Simulation summary

[r²SCAN+rVV10] intermetallic Mg3Al13 (Amm2), Cd atom occupying a Mg lattice site (next to 10 Al and 2 Mg), 1 in 6: density of states within about 0.4 eV of the Fermi level = 0.323 states/eV per atom